Ni4HgSb (C2/m) by DFT-LDA => energy of formation 0.02 eV per atom
ordered Sn0.75Ge0.25Te (Pm-3m, cubic) by r2SCAN meta-GGA => energy of formation -0.17 eV per atom
BaScZn (P4/mmm, tetragonal) by r²SCAN+SOC => energy of formation 0.03 eV per atom
Fe2CoPt3 (P2/m, monoclinic) by DFT-LDA => energy of formation -0.12 eV per atom